formula; space group; system; theory; remark; result; experiment
Co2Ni2Cu3 intermetallic; Imm2; -; DFT (PBEsol); -; frequency of the lowest Γ-point optical mode (negative values denote imaginary frequencies) 78.83 cm^-1; -
Ba2Mg2As2O; I4/mmm; -; MACE-MPA-0 (machine-learned potential); -; frequency of the lowest Γ-point optical mode (negative values denote imaginary frequencies) 62.19 cm^-1; -
hafnium niobium gallium carbide HfNbGaC; Pm; -; PET-MAD-S 1.6 (machine-learned potential); -; frequency of the lowest Γ-point optical mode (negative values denote imaginary frequencies) 84.99 cm^-1; -
Ni3PtCu3 intermetallic; R3m; -; SevenNet-l3i5 (machine-learned potential); -; frequency of the lowest Γ-point optical mode (negative values denote imaginary frequencies) 42.88 cm^-1; -
CdMg3Zn4Se8; P3m1; -; DFT (PBEsol); -; frequency of the lowest Γ-point optical mode (negative values denote imaginary frequencies) 19.09 cm^-1; -
cesium ytterbium oxide CsYbO2; R-3m; -; DFT (PBEsol); -; frequency of the lowest Γ-point optical mode (negative values denote imaginary frequencies) 49.38 cm^-1; -
NbNiSi3; Cmmm; -; PET-OMat-S (machine-learned potential); -; frequency of the lowest Γ-point optical mode (negative values denote imaginary frequencies) -79.60 cm^-1; -
Zr2PdZn intermetallic; Fm-3m; -; DFT (PBEsol); -; frequency of the lowest Γ-point optical mode (negative values denote imaginary frequencies) 78.72 cm^-1; -
SrVAlS4; P4/nbm; -; DFT (PBEsol); -; frequency of the lowest Γ-point optical mode (negative values denote imaginary frequencies) 53.33 cm^-1; -
zirconium cobalt germanide Zr2CoGe; P21/m; -; PET-OMat-S (machine-learned potential); -; frequency of the lowest Γ-point optical mode (negative values denote imaginary frequencies) 92.69 cm^-1; -
cesium silver gold sulfide Cs2AgAuS2; P-6m2; -; DFT (PBEsol); -; frequency of the lowest Γ-point optical mode (negative values denote imaginary frequencies) 36.60 cm^-1; -
BaYSe2F; P4/mmm; -; DFT (LDA); -; frequency of the lowest Γ-point optical mode (negative values denote imaginary frequencies) 32.99 cm^-1; -
potassium barium tantalum oxide KBaTa2O6; Fm-3m; -; DFT (PBEsol); -; frequency of the lowest Γ-point optical mode (negative values denote imaginary frequencies) 126.4 cm^-1; -
Ga7P2Bi2Sb3; R3m; -; PET-OMat-S (machine-learned potential); -; frequency of the lowest Γ-point optical mode (negative values denote imaginary frequencies) 23.34 cm^-1; -
tungsten oxide WO3; P6/mmm; -; hybrid DFT (HSE06); -; frequency of the lowest Γ-point optical mode (negative values denote imaginary frequencies) -363.6 cm^-1; -
CoRu5Sn6; C2/m; -; SevenNet-l3i5 (machine-learned potential); -; frequency of the lowest Γ-point optical mode (negative values denote imaginary frequencies) 46.94 cm^-1; -
Mo2WCo3AlGe2; Pm; -; PET-OMat-S (machine-learned potential); -; frequency of the lowest Γ-point optical mode (negative values denote imaginary frequencies) 68.79 cm^-1; -
K2TeBr4I2; C2/m; -; DFT (PBEsol); -; frequency of the lowest Γ-point optical mode (negative values denote imaginary frequencies) 24.78 cm^-1; -
Zr3GeP; Cmcm; -; DFT (PBEsol); -; frequency of the lowest Γ-point optical mode (negative values denote imaginary frequencies) 85.09 cm^-1; -
YNiAl4Sn2; R-3m; -; PET-OMat-S (machine-learned potential); -; frequency of the lowest Γ-point optical mode (negative values denote imaginary frequencies) 68.01 cm^-1; -
Zr6NiIn2 intermetallic; P-62m; -; SevenNet-l3i5 (machine-learned potential); -; frequency of the lowest Γ-point optical mode (negative values denote imaginary frequencies) 58.12 cm^-1; -
MgTiGe2O7; C2; -; SevenNet-0 (machine-learned potential); -; frequency of the lowest Γ-point optical mode (negative values denote imaginary frequencies) -113.8 cm^-1; -
cesium mercury aluminum phosphide CsHgAlP2; C2/m; -; DFT (PBEsol); -; frequency of the lowest Γ-point optical mode (negative values denote imaginary frequencies) 19.90 cm^-1; -
Cu2Co2PtAl5 intermetallic; C2/m; -; PET-OMat-S (machine-learned potential); -; frequency of the lowest Γ-point optical mode (negative values denote imaginary frequencies) 75.36 cm^-1; -
K2Cd intermetallic; P6/mmm; -; DFT (LDA); -; frequency of the lowest Γ-point optical mode (negative values denote imaginary frequencies) -44.87 cm^-1; -
MgVCo4Ga2 intermetallic; P4/mmm; -; MACE-MPA-0 (machine-learned potential); -; frequency of the lowest Γ-point optical mode (negative values denote imaginary frequencies) 129.1 cm^-1; -
yttrium oxide Y2O3; Pbca; -; DFT (PBEsol); -; "frequency of the lowest Γ-point optical mode (negative values denote imaginary frequencies) 65.53 cm^-1; orientationally averaged electronic relative permittivity εr,∞ 4.305; directionally averaged long-wavelength refractive index 2.075"; Y2O3 (Ia-3): electronic permittivity = 3.7 (from n squared), refractive index = 1.92 (mean index)
Ni5AuIn2 intermetallic; I4/mmm; -; DFT (PBEsol); -; frequency of the lowest Γ-point optical mode (negative values denote imaginary frequencies) 36.60 cm^-1; -
C26H10N4; P-1; at 6 GPa; rVV10; doubtful: the cell isn't fully relaxed; frequency of the lowest Γ-point optical mode (negative values denote imaginary frequencies) 56.31 cm^-1; -
barium potassium nickel fluoride BaKNiF6; P312; -; MACE-MPA-0 (machine-learned potential); -; frequency of the lowest Γ-point optical mode (negative values denote imaginary frequencies) -66.86 cm^-1; -
C8H8Br4; P21/c; at 1 GPa; HSE06+D3(BJ); -; frequency of the lowest Γ-point optical mode (negative values denote imaginary frequencies) 32.51 cm^-1; -
WPt6Sn; P4/mmm; -; hybrid DFT (HSE06); -; frequency of the lowest Γ-point optical mode (negative values denote imaginary frequencies) 54.94 cm^-1; -